DFT-HSE06 gives orthorhombic Ga₃InPSb₂As (#25) a largest P–ligand distance in the first coordination shell of 2.566 Å.